Computed values

Task: estimate the r²SCAN+rVV10 on rescaled rev-vdW-DF2 geometries result for Ru in place of one Si atom 0.6 Å below the Si-terminated hexagonal MoSi2(10-11) surface (remark: the same calculation in rev-vdW-DF2 missed its lab check on pure metals).
Answer: E_f(Ru_Si) with respect to solid Ru and Si 1.48 eV and segregation energy relative to the equivalent site 4.5 Å below the surface (negative if this site is favored) -0.81 eV

Q: What does ωB97M-V//ωB97X-D3(BJ) give for gaseous Ru(dmbd)(CO) (name: carbonyl(2,3-dimethylbutadiene)ruthenium)?
A: The contribution of ruthenium 4d atomic orbitals to the molecular orbital that loses an electron on vertical ionization is 92 % and the rms radius of the orbital vacated by ionization without geometry relaxation is 1.2 Å.

Task: estimate the r²SCAN result for a ruthenium-for-gallium substitution (Ru_Ga) in zincblende GaAs (charge state +1) (remark: such values missed their lab check; one k-point can split like atoms by about 0.3 eV).
Answer: initial-state chemical shift of the As 3d binding energy with respect to the defect-free host, averaged over 4 atoms located 2.4 Å from the center of the defect 0.47 eV

Q: What does transition-state theory on rev-vdW-DF2//r²SCAN+rVV10 give for the reaction Hf(NMe2)4 → C8H23HfN4* + H* (by C-H scission; Hf(NMe2)4 = tetrakis(dimethylamido)hafnium) at a full inhibitor layer of pyridine (bound by pyridine → C5H4N* + ½ H2; 4.6 per nm²) on bare Mo(110) (1.54 nm² cell, gas at 10 Pa) (remark: not checked against measurements; a product has no bond to the surface, and might desorb; assumes that the H is carried off; with estimated vibrations)?
A: The log10 of the site-normalised net rate (s⁻¹) at 150 °C, parallel reactions not considered is -24.0, the log10 of the site-normalised net rate (s⁻¹) at 250 °C, parallel reactions not considered is -20.6 and the log10 of the site-normalised net rate (s⁻¹) at 350 °C, parallel reactions not considered is -18.3.

Q: What does RPBE//rev-vdW-DF2 give for the decomposition of surface-bound CHCHCHCHCCHC to surface-bound CHCCHCHCCHC and hydrogen adatom on Ru(10-11) (remark: close to its periodic image, so may depend on the cell's size)?
A: The E_a from the adsorbed reactant is 0.40 eV.

Q: What does r²SCAN on r²SCAN+rVV10 geometries give for the reaction P=O + HF → P(F)-OH of one molecule with one P=O bond in amorphous phosphosilicate with a 1:8 phosphorus-to-silicon atom ratio (represented by Si32P4O74) (lowest value found among bonds of this type) (remark: the same calculation in r2SCAN+rVV10 missed its lab check on reaction energies; the glass is a bond-switching model)?
A: The ΔE_r with respect to the isolated gas molecule and the empty glass host (exothermic if < 0) is -0.32 eV.

Task: estimate the scalar-relativistic r²SCAN result for an isolated V⁰–Hg⁰ atom pair (lowest electronic state found, interaction energy divided by the bare nuclear Coulomb repulsion) (remark: not checked against measurements).
Answer: φ(r = 0.7 Å) 0.0198, φ(r = 0.8 Å) 0.0133 and φ(r = 0.9 Å) 0.00916

Task: estimate the transition-state theory on r²SCAN+rVV10 result for one CO molecule in SiO2 in non-crystalline form (bottleneck geometry for a single cell: centre to nearest atom of the empty glass 2.56 Å, ring composition 9 Si and 9 O, shortest guest–glass separation C···O 2.74 Å) (remark: not checked against measurements; a learned potential made the glass; uncertain by an order of magnitude or more; a real film may be far more permeable).
Answer: log10 of that cell's dilute-gas permeability in mol/(m s Pa) at 25 °C -15.1, log10 of that cell's dilute-gas permeability in mol/(m s Pa) at 200 °C -15.0, log10 of that cell's dilute-gas permeability in mol/(m s Pa) at 400 °C -14.8 and log10 of that cell's dilute-gas permeability in mol/(m s Pa) at 900 °C -14.5

Task: estimate the DD-RSH-CAM result for Na on Hf's site in HfZrO4 (space group P-1) (an ordered alloy).
Answer: maximum stable charge state 1 e and q_min (lowest stable charge state) -3 e

Q: What does r²SCAN give for a Zn atom (bonded to 4 O; 3.84 Å from the defect) (the higher in shift of 2 such) at an O vacancy holding two H (charge +2; as one H on metal and a hydroxyl; the missing O was bonded to 4 Zn; nearest metals Zn at 2.1 Å, Zn at 2.2 Å, Zn at 2.3 Å, Zn at 2.8 Å and Zn at 3.7 Å) in amorphous ternary oxide containing gallium and zinc in a mole ratio of 1 to 5 (remark: not checked against measurements; a learned potential made the glass; without the cell's charged background, about 0.2 eV higher per unit of positive charge; with the core hole its sign may differ)?
A: The ΔE_B(Zn 1s, initial state) with respect to the pristine-film Zn average is 0.48 eV and the Zn 1s binding energy shift in the initial-state approximation, relative to the same atom without the defect is 0.51 eV.

Task: estimate the RPBE//r²SCAN+rVV10 result for the etch reaction NiCl2(s) + H2O(g) → NiCl(OH)(g) + HCl(g) of bulk NiCl2 (space group R-3m) (remark: only r2SCAN+rVV10 has a lab check's verdict).
Answer: overall ΔE per removed atom 1.63 eV

Task: estimate the r²SCAN+rVV10 result for the 8-formula-unit anatase TiO2 cell containing 2 substitutional Al_Ti and 2 interstitial H_i (most stable configuration found, fully relaxed cell) (remark: this method missed its lab check; these methods wrongly put other TiO2 phases below rutile).
Answer: relative energy (rutile = 0) 36.1 meV per formula unit

Task: estimate the B2GP-PLYP-D3(BJ)//ωB97X-D3(BJ) result for gaseous NbF (name: niobium monofluoride) (remark: not checked against measurements; an electronic state is unsure).
Answer: first adiabatic ionization energy 7.28 eV

Q: What does harmonic transition-state theory on rev-vdW-DF2 give for Al(CH3)2Cl* dissociation into Al(CH3)Cl* and CH3* on Rh(111) (remark: this method missed its lab check on barriers; it probably has a faster way to split)?
A: The lg(k_fwd/s⁻¹) at 200 °C is 12.3, the lg(k_fwd/s⁻¹) at 300 °C is 12.3, the lg(k_fwd/s⁻¹) at 400 °C is 12.3, the log10 k_b (s⁻¹ per site, unit coverages) at 300 °C is 8.8 and the log₁₀ of the surface reaction probability per collision from the gas phase at 300 °C is 0.0.

Q: What does r²SCAN give for an O atom (bonded to 1 In, 1 Ga and 1 Zn at 1.82 to 2.07 Å) in amorphous multicomponent oxide with In, Ga and Zn cations in a mole ratio of 1:3:2 (no defects, quench #7) (remark: such values missed their lab check; a learned potential made the glass; the sign means little, as η is near 1)?
A: The nuclear quadrupole coupling constant C_Q of ¹⁷O is 3.90 MHz and the quadrupolar asymmetry parameter η_Q is 0.90.

Task: estimate the r²SCAN result for the Σ49 (9-14)[11-2] symmetric tilt grain boundary in fcc Al.
Answer: maximum interstitial hole radius (hole center to nearest nucleus) 2.40 Å